Computed values

Q: What does PET-OMAD-S (machine-learned potential) give for orthorhombic Rb₂TlKH₄ (Cmmm)?
A: The lowest optical phonon at the zone centre (negative if imaginary) is -216.2 cm⁻¹.

Q: What does optB88-vdW give for tetragonal Ti₂CuGe (P4/mmm)?
A: The volume is 14.9 Å³ per atom.

Q: What does DFT (r2SCAN) give for cubic ScAu₅ (F-43m)?
A: The lowest optical phonon at the zone centre (negative if imaginary) is -40.63 cm⁻¹.

Q: What does HSE06+D3(BJ) give for rhombohedral Sr₃Bi₂O₄Te₂ (R-3m)?
A: The volume is 20.6 Å³ per atom.

Q: What does DFT (LDA) give for monoclinic Tl₂ZrCl₄IBr (Cm) (ε_biax = +1.5% in the (001) plane)?
A: The theoretical band gap is 2.43 eV.

Task: estimate the HISS result for hexagonal ScZr₂Ga₆ (P6/mmm).
Answer: theoretical band gap 0.00 eV

Q: What does vdW-DF3-opt2 give for cubic HfTaF₆ (Fm-3m) (remark: doubtful: a missing or small moment may come from starting with too little spin, or none)?
A: The theoretical band gap is 0.00 eV.

Task: estimate the DFT-PBEsol result for tetragonal Ti₂TaZn (P4/mmm).
Answer: lowest optical phonon at the zone centre (negative if imaginary) 136.5 cm⁻¹